- amorphous SiO2 with 4.1 OH per nm², reaction O-H* + RuCp2 → O-Ru(C5H5)* + CpH (RuCp2 = bis(cyclopentadienyl)ruthenium) at a full inhibitor layer of (dimethylamino)trimethylsilane (bound by SiMe3(NMe2) + H* → SiC3H9* + C2H7N; 2.8 per nm²), 1.45 nm² cell: r2SCAN+rVV10 (remark: one patch of a glass that a learned potential made; the slab has a lower form) q_Bader of the reacting O atom at the transition state -1.44 e, q_Bader of the reacting H atom at the transition state 0.41 e, q_Bader of the reacting Ru atom at the transition state 0.83 e, q_Bader of the reacting C atom at the transition state -0.18 e
- a-Al2O3 with a surface OH coverage of 7.2 per nm², reaction O-[C3H9Si]* + MoO2Cl2 → O-MoO2Cl* + [C3H9Si]Cl at a full inhibitor layer of (diethylamino)trimethylsilane (bound by SiMe3(NEt2) + H* → SiC3H9* + C4H11N; 2.7 per nm²), less one molecule per cell,, 1.11 nm² cell: r2SCAN+rVV10 (remark: one patch of a glass that a learned potential made; the slab has a lower form) q_Bader of the reacting O atom at the transition state -1.38 e, q_Bader of the reacting Si atom at the transition state 2.92 e, q_Bader of the reacting Mo atom at the transition state 2.60 e, q_Bader of the reacting Cl atom at the transition state -0.66 e
- a-HfO2 with a surface OH coverage of 6.7 per nm², reaction Hf(NMe2)4 → HfC8H24N4(H)* (in which the surface's O-H bond parts, with what it took from the surface in brackets; Hf(NMe2)4 = tetrakis(dimethylamido)hafnium) at a full inhibitor layer of aniline (bound by aniline + OH* → C6H6N* + H2O; 4.2 per nm²), 1.19 nm² cell: r2SCAN+rVV10 (remark: one patch of a glass that a learned potential made) q_Bader of the reacting O atom at the transition state -1.32 e, q_Bader of the reacting H atom at the transition state 0.56 e, q_Bader of the reacting N atom at the transition state -1.21 e